[r2SCAN+rVV10] tetragonal Ga4Cd2GeAs4Se4 (I-4m2): ρ = 5.36 g/cm³, E_coh per atom = 3.26 eV/atom
[PBEsol] rhombohedral AlCoFe4Si4 (R3m): ρ = 6.76 g/cm³, formation energy ΔE_cp relative to the most competing phases = 25 meV per atom, DOS at the Fermi level = 0.48 per eV per atom
[r²SCAN] BaSrO2 (R-3m): ρ = 5.57 g/cm³, formation energy ΔE_cp relative to the most competing phases = 23 meV per atom, E_coh per atom = 5.22 eV/atom
[r2SCAN+U] NaFePO4 (Pnma): ρ = 3.72 g/cm³, formation energy ΔE_cp relative to the most competing phases = -38 meV per atom [lab value: density = 3.66 g/cm³ (maricite, measured specific gravity, natural mineral)]
[r2SCAN+U+rVV10] triclinic CuTeCl5 (P-1): ρ = 3.45 g/cm³, formation energy ΔE_cp relative to the most competing phases = 18 meV per atom
[r2SCAN+rVV10] tetragonal ThMn2LaTe8 (P4mm): ρ = 6.42 g/cm³, formation energy ΔE_cp relative to the most competing phases = 17 meV per atom, E_coh per atom = 4.10 eV/atom, DOS at the Fermi level = 0.14 per eV per atom
[r2SCAN+rVV10] tetragonal RuLa3N5 (I4/mcm): ρ = 7.12 g/cm³, formation energy ΔE_cp relative to the most competing phases = 87 meV per atom, E_coh per atom = 5.89 eV/atom, DOS at the Fermi level = 0.08 per eV per atom
[r²SCAN] hexagonal Pb2Ba3Si3O11 (P-6): ρ = 5.43 g/cm³, formation energy ΔE_cp relative to the most competing phases = 18 meV per atom, E_coh per atom = 5.80 eV/atom
[r2SCAN+rVV10] rhombohedral Bi2Y7CsTe6 (R-3m): ρ = 6.33 g/cm³, formation energy ΔE_cp relative to the most competing phases = 22 meV per atom, E_coh per atom = 4.68 eV/atom, DOS at the Fermi level = 0.32 per eV per atom
[r²SCAN] hexagonal NbZrSe2 (P-6m2): ρ = 7.50 g/cm³, formation energy ΔE_cp relative to the most competing phases = 155 meV per atom, E_coh per atom = 5.37 eV/atom, DOS at the Fermi level = 0.59 per eV per atom
[r²SCAN] orthorhombic SnMgO2F2 (Pca2_1): ρ = 5.11 g/cm³, formation energy ΔE_cp relative to the most competing phases = 90 meV per atom, E_coh per atom = 4.83 eV/atom
[r²SCAN] CaMgAu4 (F-43m): ρ = 11.69 g/cm³, E_coh per atom = 3.42 eV/atom, DOS at the Fermi level = 0.496 per eV per atom